DFT results

1. the third transition state in the aqueous cleavage of the Si-N bond of Si(NHSiH3)2F-NHSiH3 (a cluster model of silicon nitride) by water (helped by NH3), 3 further explicit waters, etchant at 1 mol/L, associative path; at this point: Si-N breaks: B3LYP-D4/C-PCM Si-N distance (bond to the leaving group) 2.615 Å, magnitude of the imaginary frequency 86 cm-1
2. first transition state in the aqueous cleavage of the Si-N bond of Si(NH2)2(OH)-N(SiH3)2 (a cluster model of silicon nitride) by HF with H3O⁺, 3 further explicit waters, etchant at 1 mol/L, its parts already together, associative path; at this point: Si-F forms and H transfer: B3LYP-D4/C-PCM Si-N distance (bond to the leaving group) 1.717 Å, magnitude of the imaginary frequency 159 cm-1, Si-F distance (forming bond) 2.391 Å, angle between the forming bond and the bond to the leaving group 86 degrees
3. first transition state in the aqueous cleavage of the Si-N bond of Si(NH2)2(OH)-NHSiH3 (a cluster model of silicon nitride) by OH⁻ with N(CH3)4⁺, 3 further explicit waters, etchant at 1 mol/L, its parts already together, associative path; at this point: Si-O forms: B3LYP-D4/C-PCM Si-N distance (bond to the leaving group) 1.750 Å, magnitude of the imaginary frequency 116 cm-1, Si-O distance (forming bond) 2.527 Å, angle between the forming bond and the bond to the leaving group 173 degrees
4. third transition state in the aqueous cleavage of the Si-N bond of Si(NHSiH3)F2-NHSiH3 (a cluster model of silicon nitride) by water, 3 further explicit waters, in pure water, associative path; at this point: H transfer: B3LYP-D4/C-PCM Si-N distance (bond to the leaving group) 1.804 Å, magnitude of the imaginary frequency 630 cm-1
5. fourth intermediate in the aqueous cleavage of the Si-N bond of Si(NH2)3-N(SiH3)2 (a cluster model of silicon nitride) by water (helped by H3PO4), 3 further explicit waters, etchant at 1 mol/L, associative path; at this point: adduct: B3LYP-D4/C-PCM Si-N distance (bond to the leaving group) 1.815 Å
6. intermediate in the aqueous cleavage of the Si-N bond of SiCl(OH)2-NHSiH3 (a cluster model of nitride with leftover Cl) by F⁻, 3 further explicit waters, etchant at 1 mol/L, associative path; at this point: adduct: B3LYP-D4/C-PCM Si-N distance (bond to the leaving group) 1.729 Å, Si-F distance (new bond) 1.708 Å, angle between the new bond and the bond to the leaving group 92 degrees
7. sixth transition state in the aqueous cleavage of the Si-N bond of Si(NH2)F2-NH2 (a cluster model of silicon nitride) by H3PO4, 3 further explicit waters, etchant at 1 mol/L, associative path; at this point: Si-N breaks: B3LYP-D4/C-PCM Si-N distance (bond to the leaving group) 3.046 Å, magnitude of the imaginary frequency 118 cm-1
8. first transition state in the aqueous cleavage of the Si-N bond of Si(OH)3-NH2 (a cluster model of silicon nitride) by HF with H3O⁺, 3 further explicit waters, etchant at 1 mol/L, its parts already together, associative path; at this point: Si-F forms and H transfer: B3LYP-D4/C-PCM Si-N distance (bond to the leaving group) 1.847 Å, magnitude of the imaginary frequency 114 cm-1, Si-F distance (forming bond) 2.477 Å, angle between the forming bond and the bond to the leaving group 171 degrees